Calculated properties

Q: What does PET-OMat-S (machine-learned potential) give for the (010) facet of FeCu4Al5 (space group C2/m) (film thickness 6.0 Å)?
A: The E_surf is 1.40 J m-2.

Q: What does AM05 give for the (010) surface of In3AlGaP5 (space group Cm) (6.0 Å film) (remark: doubtful: it includes the strain energy of another functional's geometry)?
A: The E_surf is 0.76 J m-2.

Q: What does PET-MAD-S 1.6 (machine-learned potential) give for the (001) surface of rock-salt InAs (space group Fm-3m) (14.1 Å film)?
A: The E_surf is 0.40 J m-2.
In the lab, InAs (F-43m) shows a surface energy of 0.43 J/m² (single crystal, (110) face, indentation).

Task: estimate the PBEsol result for the (11-20) facet of SnGe2SeTe2 (space group P3m1) (film thickness 6.3 Å).
Answer: E_surf 0.45 J m-2

Q: What does PBE give for the (010) facet of Ge2BiSbTe5 (space group Cm) (film thickness 9.2 Å)?
A: The E_surf is 0.17 J m-2.

Q: What does PBEsol give for the (10-10) facet of In2BiTe3 (space group P-3m1) (film thickness 15.3 Å)?
A: The E_surf is 0.35 J m-2.

Q: What does PBE give for the (11-20) facet of CuPt-type Ga2AsSb (film thickness 4.2 Å) (remark: doubtful: it includes the strain energy of another functional's geometry)?
A: The E_surf is 0.37 J m-2.

Q: What does rev-vdW-DF2 give for the (100) facet of YScPb (space group I4/mmm) (film thickness 6.7 Å) (remark: doubtful: it includes the strain energy of another functional's geometry)?
A: The E_surf is 1.29 J m-2.

Q: What does revPBE+D3(BJ) give for the (001) surface of CrB-type CaSi (space group Cmcm) (9.7 Å film) (remark: doubtful: it includes the strain energy of another functional's geometry)?
A: The E_surf is 1.20 J m-2.

Task: estimate the PBE result for the (100) facet of Zr2Ni2In (space group P4/mbm) (film thickness 10.8 Å).
Answer: E_surf 1.86 J m-2

Q: What does PET-OMAD-S (machine-learned potential) give for the (11-20) facet of CaAl2Si2 (space group P-3m1) (film thickness 6.2 Å)?
A: The E_surf is 1.01 J m-2.

Q: What does WC give for the (11-20) surface of rhombohedral Bi (space group R-3m) (13.7 Å film)?
A: The E_surf is 0.52 J m-2.
In the lab, Bi (phase not stated) shows a mean surface energy of 0.55 J/m² (523 K, approximate value).

Task: estimate the PBEsol result for the (001) facet of rutile SnO2 (film thickness 6.4 Å).
Answer: E_surf 1.84 J m-2

Task: estimate the LDA result for the (100) facet of Cd2SeTe (space group Pmn21) (film thickness 8.9 Å) (remark: doubtful: it includes the strain energy of another functional's geometry).
Answer: E_surf 0.32 J m-2

Task: estimate the PBE result for the (10-10) facet of LaPd2In (space group P63/mmc) (film thickness 8.0 Å) (remark: doubtful: it includes the strain energy of another functional's geometry).
Answer: E_surf 1.22 J m-2

Q: What does PET-OMat-S (machine-learned potential) give for the (010) facet of Ge2N2O (space group Cmc21) (film thickness 8.7 Å)?
A: The E_surf is 1.47 J m-2.

Task: estimate the PBEsol result for the (010) facet of petříčekite (CuSe2) (film thickness 15.3 Å).
Answer: E_surf 0.27 J m-2

Task: estimate the LDA result for the (11-20) facet of CrSi (space group P63/mmc) (film thickness 6.2 Å) (remark: doubtful: it includes the strain energy of another functional's geometry).
Answer: E_surf 0.43 J m-2

Task: estimate the PET-OMat-S+D3(BJ) (machine-learned potential) result for the (001) facet of Na3PS4 (space group I-43m) (film thickness 10.4 Å).
Answer: E_surf 0.49 J m-2

Q: What does PBEsol give for the (010) facet of Ag2CuAl2 (space group Immm) (film thickness 3.9 Å)?
A: The E_surf is 1.46 J m-2.

Task: estimate the PBEsol result for the (11-20) facet of ScInN2 (space group P3m1) (film thickness 7.1 Å).
Answer: E_surf 1.54 J m-2

Q: What does SevenNet-0 (machine-learned potential) give for the (110) facet of Ni2AuSn (space group Fm-3m) (film thickness 4.4 Å)?
A: The E_surf is 1.03 J m-2.

Q: What does EAM (force field) give for the (100) facet of ZrTa2 (space group I4/mmm) (film thickness 8.4 Å)?
A: The E_surf is 2.10 J m-2.

Task: estimate the PET-OMat-S (machine-learned potential) result for the (110) facet of NiCu (space group C2/m) (film thickness 7.2 Å).
Answer: E_surf 2.22 J m-2